Simulation summary

When Al3Ga2Se8 (space group #12) is calculated with DFT-r2SCAN, the volume is 22.0 Å³ per atom.
We ran DFT-r2SCAN on Sc2C (space group #227) and found that its density of states within about 0.4 eV of the Fermi level is 0.641 states/eV per atom, its shear modulus (Hill average) is 56.65 GPa, its Young's modulus (Hill average) is 140.2 GPa, its elastic constant C11 is 139.2 GPa, its elastic constant C12 is 63.97 GPa and its elastic constant C44 is 74.53 GPa.